{"formula": "a-SiO2 with an OH site density of 4.1 sites/nm²", "case": "reaction O-H* + Ru(cymene)(chd) → O-Ru(cymene)(chd·H)* (Ru(cymene)(chd) = (1,3-cyclohexadiene)(p-cymene)ruthenium) at a full inhibitor layer of acetic acid (bound by AcOH + OH* → C2H3O2* + H2O; 3.4 per nm²), less one molecule per cell,, 1.45 nm² cell", "xc": "r²SCAN+rVV10", "remark": "an unconfirmed saddle; one patch of a glass that a learned potential made; the slab has a lower form", "partial charge of the reacting O atom at the transition state from Bader analysis [e]": -1.55, "partial charge of the reacting H atom at the transition state from Bader analysis [e]": 0.34, "partial charge of the reacting Ru atom at the transition state from Bader analysis [e]": 0.75, "partial charge of the reacting C atom at the transition state from Bader analysis [e]": -0.20}